DFT results

Ti3TaSi4C8 [#160], at 4 GPa
functional: PBEsol
density of states within about 0.4 eV of the Fermi level: 0.176 states/eV per atom

C18H12AgS12 [#2]
functional: HSE06+D3(BJ)
density of states within about 0.4 eV of the Fermi level: 0.108 states/eV per atom

ordered Ge2.5Si2.5C2 [#160], at 8 GPa
functional: PBEsol
density of states within about 0.4 eV of the Fermi level: 0.234 states/eV per atom

CrZrSi4C6 [#25], -3% uniaxial strain along [001]
functional: SCAN
density of states within about 0.4 eV of the Fermi level: 0.129 states/eV per atom
spin polarisation near the Fermi level: 61.29 %
largest spin moment on one atom: 2.081 μB

Al4NiCo5WTi [#47]
functional: r²SCAN
density of states within about 0.4 eV of the Fermi level: 0.686 states/eV per atom

Cr2IrSbO8 [#65]
functional: PBEsol
density of states within about 0.4 eV of the Fermi level: 0.273 states/eV per atom
spin polarisation near the Fermi level: 78.37 %
largest spin moment on one atom: 2.309 μB

CuNi2RuFe2 [#5], spins parallel
functional: LDA (VWN)
density of states within about 0.4 eV of the Fermi level: 1.140 states/eV per atom
spin polarisation near the Fermi level: -2.58 %
largest spin moment on one atom: 2.232 μB

SnAlPd6 [#38]
functional: HSE06
density of states within about 0.4 eV of the Fermi level: 0.456 states/eV per atom